First-principles data

PBEsol gives the neutral Mg vacancy in Ga2ZnRh2Mg [No. 164] (36-atom cell) a DOS within ~0.4 eV of E_F of 0.420 states/eV per atom. PBEsol predicts that Ru incorporated on the Ni sublattice (next to 3 Ge, 3 Ni, 1 Pt and 3 Si) in Ni5Pt3Ge3Si5 [No. 8] (1 in 10) has a DOS within ~0.4 eV of E_F of 0.295 states/eV per atom. r²SCAN gives Ni4Nb3TaSi4 [No. 6] a DOS within ~0.4 eV of E_F of 0.575 states/eV per atom, a G_Hill of 105.5 GPa, an isotropic Young's modulus in the Voigt–Reuss–Hill (VRH) scheme of 273.7 GPa, a ΔH_mix relative to NbNiSi (Pnma) and TaNiSi (Pnma) of -0.652 meV per atom, a Poisson's ratio (Voigt–Reuss–Hill average) of 0.298 and a polycrystalline P-wave velocity of 6.616 km s⁻¹. r2SCAN+D3(BJ)+SOC gives Al incorporated on the Ga sublattice in GaPd5P [No. 123] (1 in 4) a DOS within ~0.4 eV of E_F of 0.176 states/eV per atom. AM05 predicts that AlIn3AsSb3 [No. 156] has a DOS within ~0.4 eV of E_F of 0.064 states/eV per atom. r²SCAN gives FeNb5 [No. 123] a DOS within ~0.4 eV of E_F of 1.017 states/eV per atom, a degree of spin polarisation around E_F of 5.35 % and a largest local magnetic moment (spin contribution) of 2.091 Bohr magnetons. r²SCAN predicts that Sb incorporated on the Ti sublattice in B27 TiSi (1 in 16) has a DOS within ~0.4 eV of E_F of 0.452 states/eV per atom. HSE12 gives Ca substituting for Sr in Sr2Pt2Sn [P-1] (1 in 12) a DOS within ~0.4 eV of E_F of 0.378 states/eV per atom. HSE06 gives As incorporated on the Ge sublattice (next to 3 Hf and 6 Ru) in RuHfGe [No. 9] (1 in 12) a DOS within ~0.4 eV of E_F of 0.227 states/eV per atom. BEEF-vdW gives NiPd4Co5 [No. 156] a DOS within ~0.4 eV of E_F of 1.097 states/eV per atom, a degree of spin polarisation around E_F of -70.04 % and a largest local magnetic moment (spin contribution) of 1.976 Bohr magnetons. HSE06 predicts that BiPdHo [No. 216] has a DOS within ~0.4 eV of E_F of 1.431 states/eV per atom, a degree of spin polarisation around E_F of -72.44 % and a largest local magnetic moment (spin contribution) of 3.444 Bohr magnetons. PBEsol predicts that Be substituting for Fe in FeSi2 [P4/mmm] (1 in 8) has a DOS within ~0.4 eV of E_F of 0.398 states/eV per atom. optB88-vdW predicts that a neutral Pt-on-Zn antisite defect in AlZn2Pt [No. 194] (32-atom cell) has a DOS within ~0.4 eV of E_F of 0.254 states/eV per atom. HSE06 predicts that the neutral Rh vacancy in GaRhLa [No. 194] (24-atom cell) has a DOS within ~0.4 eV of E_F of 0.632 states/eV per atom. r²SCAN predicts that Ir incorporated on the Rh sublattice in Cu4RhNb [No. 216] (1 in 4) has a DOS within ~0.4 eV of E_F of 0.358 states/eV per atom. r2SCAN+SOC gives the neutral N vacancy (next to 3 Hf and 3 Zr) in ZrHf3C3N [No. 8] (48-atom cell) a DOS within ~0.4 eV of E_F of 0.155 states/eV per atom.